diamond cubic Si in Fd-3m, Zn on Si's site next to a vacancy of Si, charge -1, spin 1/2, about Cs symmetry, nucleus: Si with 3 Si at 2.36 to 2.39 Å and 1 Zn at 2.78 Å, with the most spin
functional: HSE06
net spin on the atom (in its Voronoi cell): 0.206 electrons
net s spin on the atom (in its PAW sphere): 0.030 electrons
net p spin on the atom (in its PAW sphere): 0.072 electrons
net d spin on the atom (in its PAW sphere): -0.001 electrons